We ran PET-OMAD-S (machine-learned potential) on Ag3Ge (Pm-3m) (remark: without LO-TO splitting) and found that its highest-frequency Γ mode without LO–TO splitting is 159 cm⁻¹.

When Ni4Zn3Al (I4/mmm) (pressure: 7.5 GPa) is calculated with HSE (remark: without LO-TO splitting), the highest-frequency Γ mode without LO–TO splitting is 349 cm⁻¹.

When ZrAuIn (P63/mmc) is calculated with GGA-PBEsol (remark: without LO-TO splitting), the highest-frequency Γ mode without LO–TO splitting is 178 cm⁻¹.

We ran GGA-PBEsol on TlBiS2 (R3m) (remark: without LO-TO splitting) and found that its highest-frequency Γ mode without LO–TO splitting is 243 cm⁻¹.

When Hf2GeS4Se2 (Cm) (fixed Hf2ZrS4Se2 cell) is calculated with r²SCAN+D3(BJ) (remark: without LO-TO splitting), the highest-frequency Γ mode without LO–TO splitting is 357 cm⁻¹.

When Ba2FeAgO6 (Fm-3m) is calculated with HSE (remark: not the ground state; without LO-TO splitting), the highest-frequency Γ mode without LO–TO splitting is 443 cm⁻¹.

We ran GGA-PBEsol on CoNi3Pd2 (P3m1) (on the lattice of CoNi3Cu2) (remark: without LO-TO splitting) and found that its highest-frequency Γ mode without LO–TO splitting is 368 cm⁻¹.

We ran r²SCAN on NiAu2CuSn2 (Immm) (pressure: 16 GPa) (remark: without LO-TO splitting) and found that its highest-frequency Γ mode without LO–TO splitting is 233 cm⁻¹.

When Rb2Cu2HfS4 (C222) is calculated with r²SCAN (remark: without LO-TO splitting), the highest-frequency Γ mode without LO–TO splitting is 387 cm⁻¹.

When ordered Sn0.125Ge0.75Si0.125 (I-4) ((001) plane strained biaxially by +3%, remaining dimensions unchanged) is calculated with GFN1-xTB (tight binding) (remark: without LO-TO splitting), the highest-frequency Γ mode without LO–TO splitting is 263 cm⁻¹.

When BiInTe2 (R-3m) is calculated with GGA-PBEsol (remark: without LO-TO splitting), the highest-frequency Γ mode without LO–TO splitting is 104 cm⁻¹.

When LaBrI2 (Cmcm) is calculated with r²SCAN+D3(BJ) (remark: without LO-TO splitting), the highest-frequency Γ mode without LO–TO splitting is 163 cm⁻¹.

We ran GGA-PBEsol on Rb2CaMgAs2 (P-4m2) (remark: without LO-TO splitting) and found that its highest-frequency Γ mode without LO–TO splitting is 247 cm⁻¹.

When TiWS2Te2 (P-6m2) (uniaxial [11-20] strain of +2%) is calculated with r²SCAN+rVV10 (remark: without LO-TO splitting), the highest-frequency Γ mode without LO–TO splitting is 367 cm⁻¹.

We ran r²SCAN on LaCuSeTe (R-3m) (remark: without LO-TO splitting) and found that its highest-frequency Γ mode without LO–TO splitting is 184 cm⁻¹.

When SrFe2S4 (I4/m) (on the lattice of BaFe2S4) is calculated with HSE (remark: without LO-TO splitting), the highest-frequency Γ mode without LO–TO splitting is 400 cm⁻¹.